crystal & space group & case & theory & calculated band gap [eV] \\
\hline
trigonal GeIn$_4$STe$_6$ & P$\bar{3}$m1 & -2% biaxial strain in the (0001) plane & MS0 & 0.0 \\
orthorhombic Ag$_2$HgSnSe$_4$ & Pmn2$_1$ & +2% uniaxial strain along [001], other dimensions held & HSE06 hybrid DFT & 0.4 \\